Calculated properties

Calculations on three-step thermal ALD of WSi$_2$ with WCl$_5$, SiH$_4$ and H$_2$ pulses, in that order, on Si-terminated tetragonal WSi$_2$(112) (doses: 10 Pa for 2 s then 100 Pa for 10 s then 100 Pa for 10 s, with 5 s purges) with a mean-field microkinetic model on rev-vdW-DF2 (worse than guessing on published processes) (remark: this model missed its lab check; some by-products' volatility is assumed; whether it grows is reversed if a metal atom can join or leave the film with one halogen; saturation is unsure, as dense layers rebuild the surface; no growth of WSi2; that may be false, as this functional puts deposition too far uphill; the amount may depend on the film's assumed reach) yield a net W growth per cycle (300 °C) of 0.061 atoms/nm².
Calculations on W deposition on W(110) by thermal ALD (first pulse W((CH$_3$)$_3$CN)2(N(CH$_3$)$_2$)2, second pulse Al(CH$_3$)$_3$) (doses: 10 Pa for 2 s then 100 Pa for 10 s, with 5 s purges) with a mean-field microkinetic model on optB88-vdW//rev-vdW-DF2 (worse than guessing on published processes) (remark: this model missed its lab check; the model has no sink for the precursor's carbon, so any that stays limits growth; no growth of W, with solid C favoured; that may be false, as this functional puts deposition too far uphill) yield a net W growth per cycle (100 °C) of 0.00 atoms/nm², a net W growth per cycle (200 °C) of 0.00 atoms/nm², a net W growth per cycle (300 °C) of 0.00 atoms/nm² and a net W growth per cycle (400 °C) of 0.00 atoms/nm².